First-principles data

ordered TiGe$_{0.25}$Si$_{1.75}$ (No. 5), Ga-for-Si substitution (site 1 of 5), 4.76% Ga by DFT (PBE) → cell parameter a 4.853 Å, b lattice parameter 8.328 Å, c lattice constant 8.620 Å, average nearest-neighbor distance at the 10-coordinate dopant site 2.725 Å, ΔV/V (per-atom volumes) 0.804 %
δ-GaSe (P63mc), sheet, 3 layers by DFT-LDA → hole effective mass (harmonic mean over directions) 2.316 m0
fcc Ag(001) surface, 6.2 Å film by SCC-DFTB (tight binding) → surface energy per unit area 1.26 J/m² [observed: Ag (Fm-3m): mean surface energy = 1.14 J/m² (crystal-vapour)]
intermetallic Ta$_{6}$NiZn (No. 200), Mg-for-Zn substitution, 1 in 4 by optB88-vdW (remark: doubtful) → density of states within about 0.4 eV of the Fermi energy 1.055 states/eV per atom